Computed values

We ran r2SCAN on AlN (aluminum nitride) (P6₃mc) (wurtzite, (0001)[11̄00] shear at a fixed hydrostatic pressure of 4 GPa, other stress components relaxed, stress and strain relative to the hydrostatic state) and found that its true shear stress at a shear strain of 21% is 19.8 GPa, its true shear stress at a shear strain of 24.5% is 21.1 GPa, its true shear stress at a shear strain of 28% is 21.5 GPa and its true shear stress at a shear strain of 31.5% is 21.1 GPa.
We ran r2SCAN+rVV10 on the reaction [C5H9O2]* + MoO2Cl2 → Cl* + [C5H9O2]MoO2Cl at a full inhibitor layer of pivalic acid (bound by tBuCOOH + OH* → C5H9O2* + H2O; 2.8 per nm²), less one molecule per cell, on a-SiO₂ with an OH site density of 4.1 sites/nm² (A = 1.45 nm² per cell) (remark: not checked against measurements; one patch of a glass that a learned potential made; the slab has a lower form) and found that its ETS relative to the separated reactants is 0.98 eV, its activation energy from the adsorbed state is 1.64 eV, its energy of the adsorbed products relative to the separated reactants is 0.52 eV and its energy of the separated products relative to the separated reactants is 0.41 eV.